Simulation summary

H-terminated Si(100)-(2×1) (one H per dimer atom), etch step (*Si)2(*SiH)Si• + CH3F(g) → (*Si)2(*SiH)SiF + CH3(g) (the dangling bond taking F from CH3F), 1.18 nm² cell by HSE06-D3(BJ)//r²SCAN+rVV10 (remark: its k-points omit Γ, so the gap may be too wide) -> calculated gap of the thin slab with its surface states (before the step) 1.47 eV, highest occupied level of the slab (before the step, relative to vacuum) -5.29 eV, lowest unoccupied level of the slab (before the step, relative to vacuum) -3.82 eV, calculated gap of the thin slab with its surface states (at the transition state) 0.55 eV, calculated gap of the thin slab with its surface states (after the step, with any gaseous product gone) 2.09 eV, highest occupied level of the slab (after the step, with any gaseous product gone, relative to vacuum) -5.70 eV
hydroxylated monoclinic HfO2(001), with 7.6 bridging OH per nm², reaction O-H* + O-BCl2* → (O)2BCl* + HCl (later ligand exchange; following O-H* + BCl3 → O-BCl2* + HCl; the grafted B is bonded to two O of the surface), 1.06 nm² cell by HSE06-D3(BJ)//r²SCAN+rVV10 -> calculated gap of the thin slab with its surface states (after the step, with any gaseous product gone) 5.83 eV, highest occupied level of the slab (after the step, with any gaseous product gone, relative to vacuum) -7.90 eV, lowest unoccupied level of the slab (after the step, with any gaseous product gone, relative to vacuum) -2.07 eV
pristine In0.5Ga0.5As(110), etch step Cl2(g) → Cl (on 1 As) + Cl (on 1 Ga) (Cl2 breaking its Cl-Cl bond), 1.46 nm² cell by r²SCAN+rVV10 (remark: its k-points omit Γ, so the gap may be too wide; the alloy is an ordered stand-in) -> calculated gap of the thin slab with its surface states (before the step) 1.64 eV, calculated gap of the thin slab with its surface states (at the transition state) 0.95 eV, calculated gap of the thin slab with its surface states (with the products adsorbed) 1.58 eV
hydroxylated α-Al2O3(0001) surface with 15.3 nm⁻² of bridging OH, reaction O-H* + GeH4 → O-GeH3* + H2 (first ligand exchange), 1.37 nm² cell by HSE06-D3(BJ)//r²SCAN+rVV10 -> calculated gap of the thin slab with its surface states (before the step) 5.60 eV, highest occupied level of the slab (before the step, relative to vacuum) -6.36 eV, lowest unoccupied level of the slab (before the step, relative to vacuum) -0.76 eV, calculated gap of the thin slab with its surface states (at the transition state) 4.36 eV, calculated gap of the thin slab with its surface states (after the step, with any gaseous product gone) 5.60 eV, highest occupied level of the slab (after the step, with any gaseous product gone, relative to vacuum) -6.38 eV
monolayer MoS2 with one in 16 top-layer S atoms missing, etch step CH3F(g) → CH3 (near the surface, with no covalent bond to it) + F (on 2 Mo) (CH3F breaking its C-F bond), 1.40 nm² cell by HSE06-D3(BJ)//r²SCAN+rVV10 (remark: its k-points omit Γ, so the gap may be too wide) -> calculated gap of the thin slab with its surface states (before the step) 1.68 eV, highest occupied level of the slab (before the step, relative to vacuum) -6.28 eV, lowest unoccupied level of the slab (before the step, relative to vacuum) -4.60 eV, calculated gap of the thin slab with its surface states (at the transition state) 1.16 eV, calculated gap of the thin slab with its surface states (with the products adsorbed) 1.45 eV
AlN(10-10) facet whose top Al atoms each carry one OH and whose top N atoms each carry one H, etch step *Al + *OH + HF(g) + H2O(g) → *Al-F + H2O(g) + H2O(g) (HF turning OH into H2O, with H2O as the proton's relay), 0.93 nm² cell by r²SCAN+rVV10 (remark: the surface is metastable, as it has a lower form) -> calculated gap of the thin slab with its surface states (before the step) 5.09 eV, calculated gap of the thin slab with its surface states (at the transition state) 5.07 eV, calculated gap of the thin slab with its surface states (after the step, with any gaseous product gone) 5.11 eV
hydroxylated α-cristobalite SiO2(101) (single silanols, 4.9 OH/nm²), reaction La-O-H* + ZrCl4 → La-O-ZrCl3* + HCl (next cycle's ligand exchange; following O-H* + LaCp3 → O-La(C5H5)2* + CpH and then O-La(C5H5)2* + H2O → O-La(C5H5)(OH)* + CpH and then O-La(C5H5)(OH)* + H2O → O-La(OH)2* + CpH; the grafted La is bonded to two O and two OH of the surface), 1.63 nm² cell by HSE06-D3(BJ)//r²SCAN+rVV10 (remark: the starting surface has a lower form) -> calculated gap of the thin slab with its surface states (before the step) 6.73 eV, highest occupied level of the slab (before the step, relative to vacuum) -7.95 eV, lowest unoccupied level of the slab (before the step, relative to vacuum) -1.23 eV, calculated gap of the thin slab with its surface states (after the step, with any gaseous product gone) 6.05 eV, highest occupied level of the slab (after the step, with any gaseous product gone, relative to vacuum) -8.52 eV, lowest unoccupied level of the slab (after the step, with any gaseous product gone, relative to vacuum) -2.47 eV
bare a-InGaZnO4, etch step (*Br)(*OH)GaBr2 → the surface without it + GaBr3(g) (GaBr3 leaving; once the site has reacted with 3 HBr), at the Ga that starts bonded to O at 1.93, Br at 2.28, Br at 2.28 and Br at 2.39 Å, whose 1.93 Å bond breaks, 1.16 nm² cell by HSE06-D3(BJ)//r²SCAN+rVV10 (remark: one patch of a glass that a learned potential made) -> calculated gap of the thin slab with its surface states (before the step) 2.98 eV, highest occupied level of the slab (before the step, relative to vacuum) -7.90 eV, lowest unoccupied level of the slab (before the step, relative to vacuum) -4.93 eV, calculated gap of the thin slab with its surface states (after the step, with any gaseous product gone) 2.91 eV, highest occupied level of the slab (after the step, with any gaseous product gone, relative to vacuum) -7.87 eV, lowest unoccupied level of the slab (after the step, with any gaseous product gone, relative to vacuum) -4.96 eV
(0001) surface of β-Si3N4 covered with NH2 (6.0 nm⁻²) and NH (6.0 nm⁻²), reaction Al-N-H* + TaCl5 → Al-N-TaCl4* + HCl (next cycle's ligand exchange; following N-H* + AlMe3 → N-AlMe2* + CH4 and then N-AlMe2* + NH3 → N-AlMe(NH2)* + CH4 and then N-AlMe(NH2)* + NH3 → N-Al(NH2)2* + CH4; the grafted Al is bonded to one N and two NH2 of the surface), 1.50 nm² cell by HSE06-D3(BJ)//r²SCAN+rVV10 -> calculated gap of the thin slab with its surface states (before the step) 4.17 eV, highest occupied level of the slab (before the step, relative to vacuum) -5.02 eV, lowest unoccupied level of the slab (before the step, relative to vacuum) -0.85 eV, calculated gap of the thin slab with its surface states (after the step, with any gaseous product gone) 2.98 eV, highest occupied level of the slab (after the step, with any gaseous product gone, relative to vacuum) -6.35 eV, lowest unoccupied level of the slab (after the step, with any gaseous product gone, relative to vacuum) -3.37 eV
bixbyite In2O3(111) hydroxylated with 3.4 bridging OH nm⁻², etch step *In + *OH + HF(g) + NH3(g) → *In-F + H2O(g) + NH3(g) (HF turning OH into H2O, with NH3 as the proton's relay), 1.78 nm² cell by HSE06-D3(BJ)//r²SCAN+rVV10 (remark: the saddle covers only a later part of the step) -> calculated gap of the thin slab with its surface states (at the transition state) 2.71 eV
bare ZrO2(-111) (monoclinic), reaction Ti(NMe2)4 → Ti(NMe2)3* + NMe2* (dissociative adsorption), 1.33 nm² cell by HSE06-D3(BJ)//r²SCAN+rVV10 -> calculated gap of the thin slab with its surface states (before the step) 5.25 eV, highest occupied level of the slab (before the step, relative to vacuum) -7.57 eV, lowest unoccupied level of the slab (before the step, relative to vacuum) -2.32 eV, calculated gap of the thin slab with its surface states (at the transition state) 3.38 eV, calculated gap of the thin slab with its surface states (with the products adsorbed) 3.15 eV
Ge(111), with one H on each top Ge atom, etch step (*Ge)SiI3 + H2O(g) → *GeH + SiI3(OH)(g) (H2O breaking the last Si-Ge back bond), 1.25 nm² cell by HSE06-D3(BJ)//r²SCAN+rVV10 (remark: its k-points omit Γ, so the gap may be too wide) -> calculated gap of the thin slab with its surface states (before the step) 1.82 eV, highest occupied level of the slab (before the step, relative to vacuum) -5.10 eV, lowest unoccupied level of the slab (before the step, relative to vacuum) -3.28 eV, calculated gap of the thin slab with its surface states (at the transition state) 1.29 eV, calculated gap of the thin slab with its surface states (after the step, with any gaseous product gone) 1.82 eV, highest occupied level of the slab (after the step, with any gaseous product gone, relative to vacuum) -4.87 eV
bare Si0.5Ge0.5(100) with buckled dimers (p(2×2)), etch step F2(g) → F (on 1 Ge) + F (on 1 Si) (F2 breaking its F-F bond), 1.22 nm² cell by HSE06-D3(BJ)//r²SCAN+rVV10 (remark: its k-points omit Γ, so the gap may be too wide; one random arrangement of the alloy) -> calculated gap of the thin slab with its surface states (before the step) 0.92 eV, highest occupied level of the slab (before the step, relative to vacuum) -5.42 eV, lowest unoccupied level of the slab (before the step, relative to vacuum) -4.51 eV, calculated gap of the thin slab with its surface states (with the products adsorbed) 0.95 eV
H-terminated Si(001)-(2×1), neutral Al atom on Si's site, 2.36 nm² cell by HSE06-D3(BJ)//r²SCAN+rVV10 (remark: its electronic state is in doubt; its k-points omit Γ, so the gap may be too wide) -> calculated gap of the thin slab with its surface states (with Al in the third atomic layer (under a dimer row)) 0.26 eV, highest occupied level of the slab (with Al in the third atomic layer (under a dimer row), relative to vacuum) -5.37 eV, lowest unoccupied level of the slab (with Al in the third atomic layer (under a dimer row), relative to vacuum) -5.11 eV, calculated gap of the thin slab with its surface states (with Al in the sixth atomic layer) 0.19 eV, highest occupied level of the slab (with Al in the sixth atomic layer, relative to vacuum) -5.22 eV, lowest unoccupied level of the slab (with Al in the sixth atomic layer, relative to vacuum) -5.03 eV
otherwise uncovered AlAs(110), reaction CH3* → CH2* + H* (decomposition of an adsorbed fragment; the group's H moves to a surface Al atom that is two bonds from its site, and its C atom bonds to a surface As atom that is bonded to its site) at two bonded surface atoms (Al-CH3 and As-H), 1.36 nm² cell by HSE06-D3(BJ)//r²SCAN+rVV10 (remark: its k-points omit Γ, so the gap may be too wide) -> calculated gap of the thin slab with its surface states (before the step) 2.26 eV, highest occupied level of the slab (before the step, relative to vacuum) -5.90 eV, lowest unoccupied level of the slab (before the step, relative to vacuum) -3.65 eV, calculated gap of the thin slab with its surface states (at the transition state) 1.19 eV, calculated gap of the thin slab with its surface states (with the products adsorbed) 2.38 eV
clean GaP(110), reaction AsH2C(CH3)3(g) → AsHC(CH3)3* + H* (dissociative adsorption; AsHC(CH3)3 goes to the Ga atom and H to the P atom) at two bonded surface atoms (bare Ga and bare P), 1.25 nm² cell by HSE06-D3(BJ)//r²SCAN+rVV10 (remark: its k-points omit Γ, so the gap may be too wide) -> calculated gap of the thin slab with its surface states (before the step) 2.34 eV, highest occupied level of the slab (before the step, relative to vacuum) -6.03 eV, lowest unoccupied level of the slab (before the step, relative to vacuum) -3.69 eV, calculated gap of the thin slab with its surface states (at the transition state) 2.37 eV, calculated gap of the thin slab with its surface states (with the products adsorbed) 2.31 eV